Nb4CoPt3Al4 (Pm); DFT-r2SCAN; average distance from the Al site to its 9 nearest neighbors 2.619 angstrom